InPS3 (Immm) by DFT-PBEsol => hole mass (harmonic mean over directions) 0.660 m_e, shear modulus (Hill average) 12.79 GPa, Young's modulus (Hill average) 31.68 GPa, Poisson's ratio (Hill average) 0.238, longitudinal speed of sound in a polycrystal 3.238 km/s